Simulation summary

KLaHf2S6 in P4/mmm, No. 123
functional: PBEsol
calculated smallest direct gap: 0.693 eV

Hf2PtNiGe2 in P-4m2, No. 115, +2% equibiaxial strain in (001)
functional: r2SCAN0
calculated smallest direct gap: 1.598 eV

CdI2-type SnSe2, uniaxially strained by +3% along [1-100]
functional: GW (G₀W₀@PBE)
calculated smallest direct gap: 0.935 eV
experiment: unstrained SnSe2 (CdI2 type, P-3m1): smallest direct gap 1.97 eV (single crystal, 77 K, allowed direct transitions, optical absorption edge)

CaPbZr2O6 in Pmm2, No. 25
functional: HSE06@PBE
calculated smallest direct gap: 4.811 eV

calcite-type GaBO3
functional: LDA
calculated smallest direct gap: 4.067 eV

Ge3Hf3N8 in P-6, No. 174
functional: HSE06@PBE
calculated smallest direct gap: 2.908 eV

GaAl2Sb3 in Imm2, No. 44
functional: GW (G₀W₀@PBE)
calculated smallest direct gap: 1.588 eV

Ge3TiO8 in P2/m, No. 10
functional: LDA
calculated smallest direct gap: 1.241 eV